First-principles data

Formula & Space group & System & Functional & Remark & Result \\
\hline
ZrTi$_{2}$PdSi$_{4}$ & Pm & - & DFT-LDA & - & theoretical band gap 0.0 eV \\
AlInGaSb$_{3}$ & Pmn2$_{1}$ & superlattice period 2 + 2 & MACE-MPA-0 (machine-learned potential) & - & E$_{f}$ -0.1 eV per atom \\
Mn$_{2}$CuCoSnGe & P$\bar{6}$m2 & superlattice period 1 + 1 & PET-OMat-S (machine-learned potential) & - & bulk modulus B 106 GPa \\
Co$_{2}$Ni$_{2}$Si$_{3}$Ge & P1 & superlattice period 2 + 2 & GGA-PBE & - & mean bond length at the Co site for 10-fold coordination 2.499 Å \\
MgZnSn$_{2}$Se$_{4}$ & Pm & superlattice period 2 + 2 & GGA-PBEsol & - & E$_{f}$ -0.6 eV per atom \\
NbS$_{2}$ & - & two-dimensional structure, two monolayers stacked with a 180° twist, sulfur above niobium & vdW-DF-cx & - & electron work function 6.2 eV \\
Ga2AlInAs2Sb2 & Pm & 1 + 1 superlattice & PBE+D3(BJ) & doubtful: it includes the strain energy of another functional's geometry & E$_{f}$ -0.2 eV per atom \\
WSeTe & - & two-dimensional structure, 2L, θ = 0°, Te-over-hollow registry & vdW-DF & - & theoretical band gap 0.9 eV \\
Li$_{2}$Mg$_{2}$BiAs & P4mm & superlattice period 1 + 1 & r²SCAN+rVV10 & doubtful: it includes the strain energy of another functional's geometry & E$_{f}$ -0.6 eV per atom \\
InBN$_{2}$ & P3m1 & - & GGA-PBEsol & - & hole conductivity effective mass (directional harmonic mean) 0.373 mₑ \\
WTe2 & - & sheet, two layers, turned 180°, Te over W & GGA-PBEsol & - & ionisation energy 4.7 eV \\
BaSrMn$_{2}$O$_{6}$ & P$\bar{3}$m1 & superlattice period 2 + 2 & r²SCAN & not the ground state & density 5.441 g/cm^3; average nearest-neighbor distance 2.074 Å; lattice parameter a 5.588 Å; unit cell dimension c 9.722 Å; mean bond length at the Ba site for 12-fold coordination 2.908 Å; mean bond length at the Sr site for 12-fold coordination 2.895 Å \\